rev-vdW-DF2//r2SCAN+rVV10 predicts that the reaction O-SiH2I* + H2O + H2O → O-SiH2(OH)* + HI + H2O (co-reactant's ligand exchange; following O-H* + SiH2I2 → O-SiH2I* + HI; the grafted Si is bonded to one O of the surface) on hydroxylated (101) surface of α-cristobalite SiO₂, 4.9 OH nm⁻², all single silanols (1.63 nm² simulation cell) (remark: not checked against measurements) has a coadsorption energy of the two molecules prior to reaction (negative when bound) of -1.24 eV, a net reaction energy including product desorption, from separated reactants to separated products of -0.07 eV, an E(separated products, best site found) − E(separated reactants) of -0.44 eV, an energy change from separated reactants to products still adsorbed on the surface of -1.10 eV and a total desorption energy of the two gaseous products of 1.03 eV.